Computed values

ωB97M-V/C-PCM//B3LYP-D4 gives the aqueous cleavage of the Si-Ge bond of Si(OH)-Ge at a corner of a ten-atom cage cut from silicon and capped with H, as on a (111) face, with Si elsewhere (a cluster model of SiGe) by F⁻ (3 further explicit waters, etchant at 1 mol/L, associative path) (remark: this method missed its lab check; ωB97M-V's barriers for Ge and SiGe are far above those from measured etch rates) a ΔG‡ at 25 °C (maximum rise in G from the reactants or any prior minimum) of 46.2 kJ/mol and a base-10 logarithm of the per-bond Eyring rate in s⁻¹ at 25 °C and an etchant concentration of 1 mol L⁻¹ of 4.7.

PBE0-D3(BJ)/SMD//B3LYP-D4 gives the aqueous cleavage of the Si-O bond of SiF3-OSi(OH)3 (a cluster model of SiO2) by H3PO4 (6 further explicit waters, etchant at 1 mol/L, associative path) (remark: this method missed its lab check; a lower path may exist) a ΔG‡ at 25 °C (maximum rise in G from the reactants or any prior minimum) of 42.7 kJ/mol and a base-10 logarithm of the per-bond Eyring rate in s⁻¹ at 25 °C and an etchant concentration of 1 mol L⁻¹ of 5.3.

r²SCAN-D4/SMD//B3LYP-D4 predicts that W-O bond breaking by acid hydrolysis (H3O⁺, aqueous) in the WO2(OH)-OWO2OH cluster model of WO3 (no further explicit waters, etchant at 1 mol/L, hydrolysis) (remark: this method missed its lab check; rough, as its top isn't a saddle; the metal has fewer neighbors than in many solids, so may react far more easily than its film; the metal may hold too few waters; with so few waters the barrier may be far off; ωB97M-V's barriers on metals are below measured ones; forms with a further bridge, which can be much lower, were left out) has a ΔG‡ at 25 °C (maximum rise in G from the reactants or any prior minimum) of 36.5 kJ/mol and a base-10 logarithm of the per-bond Eyring rate in s⁻¹ at 25 °C and an etchant concentration of 1 mol L⁻¹ of 6.4.

LC-ωPBE-D3(BJ)/SMD//B3LYP-D4 gives the aqueous cleavage of the Al-N bond of Al(OH)2(H2O)-NH2 (a cluster model of AlN) by HCl (3 further explicit waters, etchant at 1 mol/L, its parts already together, a path on which the metal first binds the new group) (remark: this method missed its lab check; the metal has fewer neighbors than in many solids, so may react far more easily than its film; the metal may hold too few waters; ωB97M-V's barriers on metals are below measured ones) a ΔG‡ at 25 °C (maximum rise in G from the reactants or any prior minimum) of 43.0 kJ/mol and a log10 of the per-bond transition state theory rate in s⁻¹ at 25 °C with 1 M preformed etchant complex of 5.3.

PBE0-D3(BJ)/SMD//B3LYP-D4 gives the Si–O bond-breaking reaction of the HF2⁻ anion with the zirconium silicate cluster SiF3-OZr(OH)3 in water (3 further explicit waters, etchant at 1 mol/L, an alternative to the lowest path found, associative path) (remark: this method missed its lab check; the metal has fewer neighbors than in many solids, so may react far more easily than its film; the metal may hold too few waters; forms with a further bridge, which can be much lower, were left out) a ΔG‡ at 25 °C (maximum rise in G from the reactants or any prior minimum) of 56.3 kJ/mol.

ωB97M-V/SMD//B3LYP-D4 gives aqueous-phase scission of the yttrium–oxygen bond in Y(OH)F(H2O)-OY(OH)2(H2O) (a molecular model for Y2O3) by the OH⁻ ion (3 further explicit waters, etchant at 1 mol/L, hydrolysis) (remark: this method missed its lab check; the metal has fewer neighbors than in many solids, so may react far more easily than its film; the metal may hold too few waters; ωB97M-V's barriers on metals are below measured ones; forms with a further bridge, which can be much lower, were left out) a ΔG‡ at 25 °C (maximum rise in G from the reactants or any prior minimum) of 35.2 kJ/mol and a base-10 logarithm of the per-bond Eyring rate in s⁻¹ at 25 °C and an etchant concentration of 1 mol L⁻¹ of 6.6.

ωB97M-V/C-PCM//B3LYP-D4 gives Ga-N bond breaking by acid hydrolysis (H3O⁺, aqueous) in the Ga(OH)2(H2O)-NH2 cluster model of GaN (3 further explicit waters, etchant at 1 mol/L, hydrolysis) (remark: this method missed its lab check; the metal has fewer neighbors than in many solids, so may react far more easily than its film; the metal may hold too few waters; ωB97M-V's barriers on metals are below measured ones) a ΔG‡ at 25 °C (maximum rise in G from the reactants or any prior minimum) of 49.3 kJ/mol and a base-10 logarithm of the per-bond Eyring rate in s⁻¹ at 25 °C and an etchant concentration of 1 mol L⁻¹ of 4.2.

r²SCAN-D4/SMD//B3LYP-D4 predicts that the aqueous cleavage of the Si-O bond of Si(CH3)(OH)2-OSiH3 (a cluster model of a low-k organosilicate) by F⁻ (4 further explicit waters, etchant at 1 mol/L, associative path) (remark: this method missed its lab check) has a ΔG‡ at 25 °C (maximum rise in G from the reactants or any prior minimum) of 53.8 kJ/mol and a base-10 logarithm of the per-bond Eyring rate in s⁻¹ at 25 °C and an etchant concentration of 1 mol L⁻¹ of 3.4.

r²SCAN-D4/SMD//B3LYP-D4 gives the Si–Si bond-breaking reaction of F⁻ with SiF3-Si(SiH3)2GeH3, a cluster model for SiGe, in water (3 further explicit waters, etchant at 1 mol/L, associative path) (remark: this method missed its lab check; the vibrations don't confirm a saddle) a ΔG‡ at 25 °C (maximum rise in G from the reactants or any prior minimum) of 35.1 kJ/mol and a base-10 logarithm of the per-bond Eyring rate in s⁻¹ at 25 °C and an etchant concentration of 1 mol L⁻¹ of 6.6.

r²SCAN-D4/SMD//B3LYP-D4 gives the aqueous SiF3-OSi(NH2)3 + H3PO4 reaction (Si–O cleavage, silicon oxynitride cluster model) (3 further explicit waters, etchant at 1 mol/L, associative path) (remark: this method missed its lab check) a ΔG‡ at 25 °C (maximum rise in G from the reactants or any prior minimum) of 28.0 kJ/mol and a base-10 logarithm of the per-bond Eyring rate in s⁻¹ at 25 °C and an etchant concentration of 1 mol L⁻¹ of 7.9.

ωB97M-V/SMD//B3LYP-D4 gives aqueous Si–N bond cleavage in Si(NH2)(OH)2-NHSiH3 (Si3N4 cluster model) by H2O with the assistance of H3PO4 (3 further explicit waters, etchant at 1 mol/L, associative path) (remark: this method missed its lab check; another of the molecules may react from a side branch more easily; ωB97M-V's Si-N barriers are far below those from measured etch rates) a ΔG‡ at 25 °C (maximum rise in G from the reactants or any prior minimum) of 29.2 kJ/mol and a base-10 logarithm of the per-bond Eyring rate in s⁻¹ at 25 °C and an etchant concentration of 1 mol L⁻¹ of 7.7.

ωB97M-V/SMD//B3LYP-D4 predicts that the aqueous cleavage of the Si-C bond of Si(OH)3-CH3 (a cluster model of a low-k organosilicate) by F⁻ (no further explicit waters, etchant at 1 mol/L, associative path) (remark: this method missed its lab check; B3LYP-D4 and ωB97M-V disagree, so the saddle may be misplaced; with so few waters the barrier may be far off) has a ΔG‡ at 25 °C (maximum rise in G from the reactants or any prior minimum) of 112.8 kJ/mol, a base-10 logarithm of the per-bond Eyring rate in s⁻¹ at 25 °C and an etchant concentration of 1 mol L⁻¹ of -7.0 and a log k2 (Eyring, per bond, k2 in M⁻¹ s⁻¹, 25 °C, infinite dilution) of -1.2.